Calculated properties

Calculations on the aqueous oxidation of the Si-Si bond of SiF3-SiF3 (a cluster model of silicon) by HO2⁻ (3 further explicit waters, etchant at 1 mol/L, multistep oxidation) with ωB97M-V/SMD//B3LYP-D4 (remark: this method missed its lab check) yield an electronic energy of the post-reactive complex measured from the reactants at infinite separation of -762.0 kJ mol⁻¹.
With ωB97M-V/C-PCM//B3LYP-D4, we obtain for aqueous Al-P scission with HBr as the etching species (Al(OH)2(H2O)-PH2 cluster for AlP) (microsolvated by 3 additional H2O, c(preassociated etchant) = 1 mol/L, entering ligand first adds to the metal center) (remark: this method missed its lab check; the metal has fewer neighbors than in many solids, so may react far more easily than its film; the metal may hold too few waters; ωB97M-V's barriers on metals are below measured ones) an activation free energy at 25 °C (largest rise from the reactants or any earlier minimum) of 37.7 kJ mol⁻¹ and a log10 of the per-bond transition state theory rate in s⁻¹ at 25 °C with 1 M preformed etchant complex of 6.2.
With r²SCAN+rVV10, we obtain for the band of the skeletal bend at CH bonded to two C (the 2nd highest in wavenumber of 3 such; one mode per cell) at the reacting site after the step N-H* + SiPh(OMe)3 → N-SiPh(OMe)2* + MeOH on (0001) surface of β-Si3N4 bearing 6.0 NH2 and 6.0 NH per square nanometer (lateral cell size 1.5 nm²) (remark: the product may have lower forms) a relative contribution of the named vibration to the band of 66 %.
With r²SCAN+rVV10, we obtain for the Sb_3 cluster on α-cristobalite SiO2(101) (2.4 OSiMe3/nm², 2.4 OH/nm²) (energetically preferred 3D or upright adsorption geometry) (remark: may include a change of the surface itself; an atom lies within the surface) a minimum intra-cluster Sb-Sb bond length of 2.71 Å, a distance to the nearest surface H atom of 3.00 Å, a Σq_Bader over the cluster atoms of 0.10 e, a Hirshfeld net spin population N↑ − N↓ of the cluster of 0.9 Bohr magnetons and an adhesion energy of the cluster to the support, without cluster relaxation energy (positive = attractive) of 0.48 eV.
Calculations on an In atom (bonded to 5 O; to 6 O without the defect; 2.30 Å from the defect) at an O vacancy holding one H (charge -1; as H on metal; the missing O was bonded to 2 In and 1 Ga; nearest metals Ga at 1.9 Å, In at 2.3 Å, In at 2.3 Å, In at 3.3 Å and In at 3.5 Å) in amorphous indium gallium zinc oxide with an atomic ratio of In:Ga:Zn = 3:2:1 with r²SCAN (remark: such values missed their lab check, which had only other elements; a learned potential made the glass; it may ionize in a larger cell; metals trap two of the electrons, and in HSE06 such forms are almost never as stable as charge +1) yield a ¹¹⁵In NQCC (C_Q) of 289 MHz and an EFG asymmetry parameter η of 0.34.
Calculations on the aqueous cleavage of the Si-N bond of Si(NH2)3-NH2 (a cluster model of silicon nitride) by H3PO4 (no further explicit waters, etchant at 1 mol/L, associative path) with r²SCAN-D4/SMD//B3LYP-D4 (remark: this method missed its lab check; ωB97M-V's Si-N barriers are far below those from measured etch rates) yield an activation free energy at 25 °C (largest rise from the reactants or any earlier minimum) of 37.4 kJ mol⁻¹ and a base-10 logarithm of the per-bond Eyring rate in s⁻¹ at 25 °C and an etchant concentration of 1 mol L⁻¹ of 6.2.
Calculations on a defect pair of sulfur incorporated on the nitrogen sublattice and iron incorporated on the gallium sublattice (S_N–Fe_Ga) in Ga1 N1 (charge 0, Cs symmetry, local vibrational mode: the 3rd highest of 3, in a phonon gap) with r²SCAN yield a mode kinetic energy fraction on the defect S of 0.73, a kinetic energy fraction of the mode localized on a Ga neighbor at 2.24 Å from the defect S of 0.10, a kinetic energy fraction of the mode localized on a Fe neighbor at 2.25 Å from the defect S of 0.08, a kinetic energy fraction of the mode localized on a Ga neighbor at 2.23 Å from the defect S of 0.06 and a vibration angle of the defect's S atom with respect to the c-axis of 28 degrees.
With RPBE//rev-vdW-DF2, we obtain for atomic Co adsorbed on Al/Co-terminated CoAl(110) precovered with 4.4 AlCl per nm² (0.91 nm² cell) (remark: the same calculation in rev-vdW-DF2 missed its lab check on clean surfaces; may include the slab's own magnetism; the program warned about an electronic state) a change in adsorbate binding energy from the clean surface (positive = weakened, negative = strengthened) of -0.02 eV.
With r²SCAN+rVV10, we obtain for Zn/Sn co-doped rocksalt GaN with 25% Zn and 25% Sn on the cation sites (fully relaxed Ga24Zn12Sn12N48 supercell, one special quasi-random structure) a volume per cation site of 20.67 Å³.
Calculations on the gas-phase ligand exchange TiHI3 + SiH4 → TiH2I2 + SiH3I with PBE0-D3(BJ)//ωB97X-D3(BJ) (remark: not checked against measurements; the saddle lies below the separated products) yield an enthalpy of the singlet transition state relative to the separated reactants at 298 K of 54.6 kJ mol⁻¹.
Calculations on the third transition state in the aqueous cleavage of the Si-O bond of Si(CH3)F2-OSiH3 (a cluster model of a low-k organosilicate) by HF with H3O⁺ (3 further explicit waters, etchant at 1 mol/L, its parts already together, associative path; at this point: Si-O breaks) with ωB97M-V/SMD//B3LYP-D4 yield a bond order (Wiberg) of the Si–O linkage to the departing fragment of 0.25, an intrinsic atomic orbital partial charge on the central silicon atom of 1.95 e and an IAO charge on the leaving O of -0.86 e.
Calculations on the reaction Ti(N(CH3)2)2Cl2* → Ti(N(CH3)2)2Cl* + Cl* on Al-terminated γ-TiAl(110) precovered with 7.3 Cl per nm² (simulation cell of 1.37 nm² in the surface plane) with r²SCAN+rVV10//rev-vdW-DF2 (remark: the same calculation in rev-vdW-DF2 missed its lab check on clean surfaces' barriers; the surface itself rearranges; the layer rearranges into a lower form than its reference; the layer has a lower arrangement that the search missed; the saddle has no imaginary mode on a rigid slab; counts from the reactant's rearranged layer; the top may be too high, as its layer is in a higher form than the reactant's; the search may have missed a lower arrangement of the layer; may include a further rebuilding of the surface; the layer is metastable; the slab's lower magnetic state isn't used) yield an Ea from the adsorbed reactant of 0.42 eV.